[DFT (PBEsol)] zincblende ZnS(110) surface with one H₂S adsorbed per surface Zn atom and 1/3 of the molecules dissociated to SH + H, band of the rock of SH2 bonded to Zn (mixed with the wag of SH2 bonded to Zn; the higher in wavenumber of 2 such; one mode per cell) at the reacting site before the step S-H* + HfCl4 → S-HfCl3* + HCl, 1.2 nm² supercell (remark: not checked against measurements; rough, from few k-points): I_IR per cell (in-plane, x + y) = 1.3 km/mol
[DFT (PBEsol)] Si₀.₅Ge₀.₅(100) bearing OH at the Si end and H at the Ge end of each dimer, zigzagging along the dimer row, band of the symmetric Si-C stretch of CH3 bonded to Si (mixed with the symmetric Si-O stretch of O bonded to two Si; the higher in wavenumber of 2 such; one mode per cell) at the reacting site after the step O-H* + SiMe3(NMe2) → O-SiMe3* + HNMe2, 1.2 nm² supercell (remark: one random arrangement of the alloy; the product may have lower forms): average length of the stretching bonds = 1.873 Å
[rev-vdW-DF2] Ta(110) (clean surface), ordered monolayer of the carboxylic acid C12H24O2 (R-COOH → RCOO* + ½ H2, R = undecyl), areal density 3.72 nm⁻², 2-molecule supercell (remark: this kind of calculation missed its lab check; such changes were mostly too negative; a carboxylate has bent over, and binds through its carbon too): work function change upon coating = -1.27 eV
[DFT (PBEsol)] Zn substitution for Si at the (011) TB in MnP-type NiSi, 1 solute atom per 0.66 nm² (remark: not checked against measurements): solute-induced change in the work of separation per solute atom in the Rice-Wang model, lowest-energy site on either fracture surface (negative = embrittling) = -0.47 eV
[r²SCAN+rVV10] Al4Sb3As (space group P-43m), vanadium (V, which isn't a vacancy) on Al's site, an ordered alloy: nearest-neighbour V–As distance, charge state 0 = 2.51 Å, off-center distance of the V dopant, charge state 0 = 0.10 Å, nearest-neighbour V–As distance, charge state -1 = 2.52 Å, off-center distance of the V dopant, charge state -1 = 0.27 Å
[ωB97M-V//ωB97X-D3(BJ)] gas-phase ligand exchange Ni(Me-amd)2 + AlH3 → NiH(Me-amd) + AlH2(Me-amd), Me-amd: N,N'-dimethylacetamidinate (remark: not checked against measurements): molar reaction enthalpy Δ_rH at T = 298 K = -57.5 kJ/mol, ΔG of reaction at 100 °C and 1 bar = -80.6 kJ/mol, ΔG of reaction at 200 °C and 1 bar = -87.9 kJ/mol, ΔG of reaction at 300 °C and 1 bar = -95.4 kJ/mol, ΔG of reaction at 400 °C and 1 bar = -103.1 kJ/mol
[DFT (r2SCAN)] La/V co-doped tetragonal ZrO₂ (P42/nmc) with 9.38% La and 9.38% V on the cation sites, zero stress, one Zr₂₆La₃V₃O₆₄ special quasirandom structure (SQS) (remark: not checked against measurements; the tetragonal cell is distorted, and is tetragonal only on average): shortest axis of the pseudocubic unit cell = 5.149 Å, intermediate pseudocubic lattice parameter = 5.176 Å, longest pseudocubic lattice constant = 5.255 Å
[HSE06+D3(BJ)] O-vacancy defect close to the Al₂O₃ (amorphous)/SnO(001) heterointerface, d = 3.8 Å from interface 2 into a-Al₂O₃, local coordination 3 × Al (remark: one site in one model; shallow levels aren't counted): charge state stable throughout the band gap of SnO = 0.00 e
[harmonic transition-state theory on optB88-vdW//rev-vdW-DF2] reaction Ir(C2H4)2(acac)* → Ir(CH3C(O)CC(CH3)O)(C2H4)2* + H* on Ir(211) precovered with 5.5 H per nm², 1.82 nm² cell, acac: acetylacetonate (remark: the same calculation in rev-vdW-DF2 missed its lab check on clean surfaces' barriers; may be too fast, as any rise to the separated fragments isn't counted): lg(k_fwd/s⁻¹) at 200 °C = 3.0, lg(k_fwd/s⁻¹) at 300 °C = 4.9, lg(k_fwd/s⁻¹) at 400 °C = 6.2, decadic logarithm of the reactive sticking coefficient at 300 °C in the absence of blocking by the layer = 0.0
[PBEsol ΔSCF on r²SCAN+rVV10 geometries] adsorbate-free Cu (111) facet, Si atom (in a molecule with no bond to the surface; bonded to C and 3 Cl) of intact adsorbed Si(nPr)Cl3, adsorption density 1.14 nm⁻² (remark: not checked against measurements; at best metastable, as a reacted form is lower; a charge-transfer final state, so the main line may lie higher): core-level Si 2p3/2 binding-energy shift (relative to Si bonded to C and 3 Cl in gaseous Si(nPr)Cl3, after adding the adsorbate-free surface's work function) = -1.17 eV
[r²SCAN+rVV10] amorphous SiO₂ with a surface Si-CH₃ density of 4.1 nm⁻², etch step (*O)2Si(CH3)2 + HF(g) + NH3(g) → (*O)SiF(CH3)2 + *OH + NH3(g) (HF breaking the Si-O back bond, with NH3 as the proton's relay), at the silicon atom that originally has 1.64 and 1.65 Å Si-O bonds and 1.84 and 1.85 Å Si-C bonds, losing the 1.64 Å bond, 1.45 nm² per cell (remark: one patch of a glass that a learned potential made; one site of one small amorphous model): vibrational zero-point correction to ΔE‡ with respect to the pre-reaction adsorption complex = 0.07 eV, ZPE(TS) − ZPE(separated reactants) = 0.22 eV, ΔE_ZPE (coadsorption of both molecules, before reaction) = 0.16 eV
[HSE06 at r²SCAN's lattice] ZB indium(III) phosphide, vacancy–P complex (V_In–P_In), defect charge -1, Cs point symmetry (remark: further local modes may be missing): smallest bond distance r(P–P) at the defect (single-k-point sampling, 64-site cell) = 2.195 Å